With r²SCAN with spin-orbit coupling, by independent particles and with the shift to HSE06's gap, where absorption reaches 1 per μm, we obtain for SrBi2O6 (P-31m) (gap: HSE06, wavelength: 589, thickness: 500) (remark: by direct transitions alone, 0.24 eV above the indirect gap) a photon energy at which absorption reaches 1 per μm with spin-orbit coupling of 3.07 eV.